LDA run on C8H5ClN4 (P-1, No. 2), 3 GPa finished: hole mass (harmonic mean over directions) = 2.091 m_e